HSE06 on r²SCAN geometries run on melt-quenched amorphous InGaZnO4 (quench rate 270 K/ps), O vacancy (charge +1) (remark: not checked against measurements; a learned potential made the glass; such forms are almost never the stable ones; some sites may ionize in a larger cell; some sites aren't minima in HSE06; some sites ionize in HSE06) finished: SD of the complete ESR hyperfine pattern from In, Ga and H (26-site average) = 205.0 mT, narrowest overall EPR linewidth (standard deviation) from In, Ga and H hyperfine interactions across 26 sites = 9.4 mT, second-moment width √M2 of the whole EPR spectrum from In, Ga and H hyperfine couplings (highest of 26 sites) = 576.0 mT, standard deviation (1σ) across 26 sites of the overall rms ESR linewidth from In, Ga and H hyperfine coupling = 163.2 mT
HSE06 (partly with r²SCAN force constants) + T-matrix and Boltzmann transport run on Si-I, substitutional tantalum atom, charge state q = 0, spin S = 1/2 (remark: the same calculation in r2SCAN missed its lab check; leaves out scattering by the defect's spin or reorientation; rough, as its electronic state depends on the k-points) finished: defect concentration nd that lowers κL by 10% at 300 K = 1.1e+18 per cm³, defect concentration nd that lowers κL by 50% at 300 K = 2.9e+19 per cm³
B2GP-PLYP-D3(BJ)//ωB97X-D3(BJ) run on gas-phase dissociative ionization e⁻ + Nb(NtBu)(OH) → Nb(OH)⁺ + NtBu + 2 e⁻ (remark: not checked against measurements; a ground state's spin is unsure) finished: minimum energy thermochemically required for the reaction at 0 K = 12.14 eV
r²SCAN molecular dynamics run on α-cristobalite SiO2(101) with 4.9 single silanols per nm², recoil ejection of O from the surface, O recoil perpendicular to and away from the surface, site 1.50 Å below the outermost atom, 2 O–Si surface bonds, cell area 1.63 nm², 0 K (remark: not checked against measurements) finished: outward kinetic energy of the emitted oxygen atom far from the surface, estimated for a recoil of 12.07 eV = 0.19 eV, outward kinetic energy of the emitted oxygen atom far from the surface, estimated for a recoil of 12.61 eV = 1.24 eV, outward kinetic energy of the emitted oxygen atom far from the surface, estimated for a recoil of 13.67 eV = 2.81 eV